DFT results

HBr-adsorbed Cu2O(111) (surface density 2.4 HBr nm⁻², no preadsorbed species), 1.24 nm² supercell / r2SCAN+rVV10 (remark: a rebuilt layer, which a real surface needn't reach; from a provisional projection) / mean Br-Cu ICOHP for added bromine bonded to 2 Cu: -2.08 eV / ICOBI_avg (Br–Cu) for added Br with 2 Br–Cu bonds: 0.34